| compound | space group | system | method | work function [eV] |
|---|---|---|---|---|
| NiPt$_{5}$GeSi$_{2}$ (010) surface | Amm2 | 5.8-Å-thick slab | HSE06 hybrid DFT | 5.19 |